Task: estimate the HISS result for orthorhombic MnAu2Ga in #47.
Answer: calculated band-gap energy 0.0 eV

Q: What does DD-r2SCANH give for trigonal RbAgPtF6 in #149?
A: The calculated band-gap energy is 6.7 eV.

Q: What does HSE give for hexagonal AuPt2CoGe2 in #187?
A: The calculated band-gap energy is 0.0 eV.

Task: estimate the MS0 result for monoclinic HfSeTe in #11.
Answer: calculated band-gap energy 0.0 eV

Q: What does HSE give for MgLi2SnS4 in I-42m?
A: The calculated band-gap energy is 3.4 eV.

Task: estimate the r²SCAN result for A15 V3Ge in #223 (shear strain of +2.25% between the [001] and [110] directions).
Answer: calculated band-gap energy 0.0 eV
When unstrained V3Ge (A15, Pm-3n) is measured, the band gap is 0 eV (a metal, no gap).

Task: estimate the HSE06+D3(BJ) result for monoclinic C8H20Cl4Se2Sn in #14.
Answer: calculated band-gap energy 3.7 eV

Task: estimate the HSE result for rhombohedral Zr2Fe3Ni in #166 (remark: not the ground state).
Answer: calculated band-gap energy 0.0 eV

Q: What does r²SCAN give for monoclinic Nb2MoSiGe5 in #5?
A: The calculated band-gap energy is 0.0 eV.

Task: estimate the B1WC result for K2PbCd2Te4 in C2/m.
Answer: calculated band-gap energy 1.8 eV

Task: estimate the HSEsol result for tetragonal Cu2CdO4 in #88.
Answer: calculated band-gap energy 1.6 eV

Q: What does HSE give for orthorhombic Cs2AuBi in #63?
A: The calculated band-gap energy is 1.3 eV.

Q: What does WC give for CoNiCu2 in P-6m2?
A: The calculated band-gap energy is 0.0 eV.

Task: estimate the HSE result for monoclinic Ag7Cu3 in #12 (at a pressure of 4 GPa).
Answer: calculated band-gap energy 0.0 eV

Task: estimate the HSE result for monoclinic LiFeI4 in #10 (AFM, alternating (001) planes) (remark: doubtful: a label or description may not fit the structure that was computed).
Answer: calculated band-gap energy 1.0 eV

Task: estimate the HSE result for rhombohedral Cr2GaN in #166.
Answer: calculated band-gap energy 0.0 eV

Q: What does HISS give for orthorhombic ZrCoGe in #62 (under uniaxial strain of +1% in the [010] direction)?
A: The calculated band-gap energy is 0.0 eV.

Q: What does r2SCANh give for orthorhombic YbI2 in #58 (shear strain of +3.6% between the [001] and [100] directions) (remark: 4f levels left out)?
A: The calculated band-gap energy is 4.7 eV.

Task: estimate the GW (G0W0@r2SCAN) result for monoclinic Zn4S2SeTe in #6 (-0.8% equibiaxial strain in (001)).
Answer: calculated band-gap energy 1.9 eV

Q: What does TM give for VCrB2 in Amm2 (on the lattice of TiVB2)?
A: The calculated band-gap energy is 0.0 eV.

Task: estimate the GW (G0W0@r2SCAN) result for triclinic Ag4Zn2SnSiO8 in #1 (-2.4% biaxial (100) strain at constant perpendicular cell length).
Answer: calculated band-gap energy 1.4 eV

Task: estimate the SG4 result for monoclinic TaTiSi3C5 in #8 (under uniaxial strain of +2% in the [001] direction).
Answer: calculated band-gap energy 0.0 eV

Task: estimate the GGA-PBEsol result for tetragonal CoPt5 in #123.
Answer: calculated band-gap energy 0.0 eV

Task: estimate the GGA-PBEsol result for NiIrCu6 in P4/mmm (+1% biaxial strain in the (001) plane).
Answer: calculated band-gap energy 0.0 eV